Computed values

We ran r2SCAN+rVV10 on Cl$_2$ on unpassivated, bare W(110) (coverage 0.88 per nm², reacted: split into 2 × Cl (on W), 1 Cl-Cl bond opened) and found that its shortest Cl-W bond length between adsorbate and surface is 2.48 Å. We ran r2SCAN+rVV10 on TiCl$_4$(ads) on bare monoclinic-phase WO$_3$(001) (intact molecule, surface coverage 0.92 nm^-2) and found that its shortest Cl-W bond length between adsorbate and surface is 2.90 Å, its shortest Ti-O bond length between adsorbate and surface is 2.03 Å and its maximum adsorption-induced Ti–Cl bond length change is 0.145 Å.